DFT results

Compound & System & Method & Remark & Infrared intensity I$_⊥$ (per cell, field perpendicular to the surface plane) [km/mol] \\
\hline
H-passivated Si(100)-2×1 surface made up of H–Si–Si–H dimers & band of the umbrella of CH3 bonded to C (one mode per cell) at the reacting site after the step Si-H* + Si(nPr)(OMe)3 → Si-Si(nPr)(OMe)2* + MeOH, simulation cell of 1.2 nm² & r²SCAN+rVV10 & not checked against measurements; this method's intensities are noisy on Si and Ge, and weak ones by twofold or more; the product may have lower forms & 1.5 \\